We ran PBEsol on Ca₄Bi₂O (I4/mmm) (+3% uniaxial strain along [001], other dimensions held) and found that its mean distance to the closest neighbouring atom is 2.740 Å, its shortest bond length from Bi to its first coordination sphere is 3.306 Å and its largest Bi–ligand distance in the first coordination shell is 3.346 Å.
We ran PBE on hcp Cd (P63/mmc) (remark: doubtful) and found that its mean distance to the closest neighbouring atom is 3.016 Å.
We ran PBEsol on RbInS2 (I-42d) (on the lattice of KInS2) and found that its mean distance to the closest neighbouring atom is 2.619 Å and its average distance from the Rb site to its 4 nearest neighbors is 3.151 Å.
When AgI (silver iodide) (Fm3̄m) (+1.6% biaxial strain in the (001) plane, other dimensions held) is calculated with PBEsol, the mean distance to the closest neighbouring atom is 2.992 Å, the shortest bond length from I to its first coordination sphere is 2.992 Å and the largest I–ligand distance in the first coordination shell is 3.040 Å.
When GeSi₂N₄ (Pm) (+1.5% uniaxial strain along [100], other dimensions held) is calculated with PBE, the mean distance to the closest neighbouring atom is 1.765 Å, the shortest bond length from N to its first coordination sphere is 1.738 Å and the largest N–ligand distance in the first coordination shell is 1.873 Å.
When HfZrS2Se2 (P-3m1) (+2% biaxial strain in the (0001) plane, other dimensions held) is calculated with PBE+D3(BJ), the mean distance to the closest neighbouring atom is 2.627 Å, the shortest bond length from S to its first coordination sphere is 2.568 Å and the largest S–ligand distance in the first coordination shell is 2.568 Å.
We ran PBEsol on NbNi₉Al₂ (P4/mmm) (+1.5% uniaxial strain along [100], other dimensions held) and found that its mean distance to the closest neighbouring atom is 2.495 Å, its shortest bond length from Nb to its first coordination sphere is 2.538 Å and its largest Nb–ligand distance in the first coordination shell is 2.555 Å.
When orthorhombic platinum silicide (+2% uniaxial strain along [100], other dimensions held) is calculated with PBEsol, the mean distance to the closest neighbouring atom is 2.433 Å, the shortest bond length from Pt to its first coordination sphere is 2.433 Å and the largest Pt–ligand distance in the first coordination shell is 2.927 Å.
We ran PBE on CoGe (P213) (on the lattice of CoSi) and found that its mean distance to the closest neighbouring atom is 2.325 Å and its average distance from the Ge site to its 13 nearest neighbors is 2.551 Å.
We ran r2SCAN on HfTiO₄ (hafnium titanate) (Pc) (+1.5% uniaxial strain along [001], other dimensions held) and found that its mean distance to the closest neighbouring atom is 1.930 Å, its shortest bond length from Hf to its first coordination sphere is 2.051 Å and its largest Hf–ligand distance in the first coordination shell is 2.416 Å.
When elpasolite-type Cs₂AgInF₆ (+3% uniaxial strain along [001], other dimensions held) is calculated with r2SCAN, the mean distance to the closest neighbouring atom is 2.354 Å, the shortest bond length from Ag to its first coordination sphere is 2.431 Å and the largest Ag–ligand distance in the first coordination shell is 2.564 Å.
We ran PBEsol on IrO2 (P42/mnm) (-2.25% biaxial strain in the (001) plane, other dimensions held) and found that its mean distance to the closest neighbouring atom is 1.924 Å, its shortest bond length from Ir to its first coordination sphere is 1.924 Å and its largest Ir–ligand distance in the first coordination shell is 1.971 Å.